Computed values

[r2SCAN] Zr5BN4 (I4/m): D_calc = 6.92 g cm⁻³, energy above the convex hull of competing phases = 20 meV atom⁻¹, crystal binding energy relative to isolated atoms = 7.09 eV per atom, Fermi-level density of states = 0.26 per eV per atom
[LDA] Hf2B3 (hafnium boride) (Cmcm): D_calc = 12.16 g cm⁻³, energy above the convex hull of competing phases = 22 meV atom⁻¹, Fermi-level density of states = 0.32 per eV per atom
[revTPSS] Mg-Zr-Cu compound MgZr2Cu (P4/mmm): D_calc = 5.81 g cm⁻³, Fermi-level density of states = 1.05 per eV per atom
[r²SCAN+rVV10] Ag2HgSiSeS3 (Pmn21): D_calc = 5.67 g cm⁻³, energy above the convex hull of competing phases = 31 meV atom⁻¹, crystal binding energy relative to isolated atoms = 3.36 eV per atom